| formula | space group | case | theory | remark | result |
|---|---|---|---|---|---|
| amorphous In-Ga-Zn oxide (In:Ga:Zn = 1:1:2) | - | O atom (bonded to 1 In, 1 Ga and 2 Zn at 1.89 to 2.16 Å), defect-free, quenched sample 5 | DFT-r2SCAN | such values missed their lab check; a learned potential made the glass | ¹⁷O quadrupole coupling C_Q (eQV_zz/h) -2.45 MHz; quadrupole asymmetry parameter η 0.05 |
| Br/Ir(111) with 5.2 Br atoms nm⁻² adsorbed on the originally clean surface | - | in-plane supercell area: 0.76 nm2 | r²SCAN+rVV10 | this method missed its lab check on level shifts | work function 4.54 eV; work function change relative to the unmodified surface -1.11 eV |
| an O vacancy with added F near the interface of SiO2 on Si0.75Ge0.25(001) strained to Si | - | 1.8 Å into the amorphous SiO2 from interface 1 | HISS | one site in one model; shallow levels aren't counted; its depth differs with its charge | equilibrium trap charge state with the Fermi level at E_v of Si0.75Ge0.25 1 e; stable defect charge state at E_F = E_C of Si0.75Ge0.25 -1 e |
| titanium disilicide (TiSi2) | No. 70 | Nb_Si, element-rich limits at μ_i = μ_i(pure element) or where a vacancy formation energy reaches zero, other compounds neglected | optB86b-vdW on r²SCAN geometries | not checked against measurements | solution energy of Nb under Ti-rich conditions, relative to bulk Nb 0.63 eV; solution energy of Nb under Si-rich conditions, relative to bulk Nb 1.46 eV |